Compound  Space group  Method  Result
IrTi3Te6  R-3  r²SCAN  elastic constant (C11) 98.9 GPa; elastic constant (C12) 23.1 GPa; elastic constant (C13) 39.9 GPa; elastic constant (C33) 103 GPa; elastic constant (C44) 53.9 GPa; elastic constant (C14) -1.2 GPa
SnZrO4  Cmmm  r²SCAN  mean Bader basin volume (Zr) 10.1 Å³; mean Bader basin volume (Sn) 10.1 Å³; mean Bader basin volume (O) 13.8 Å³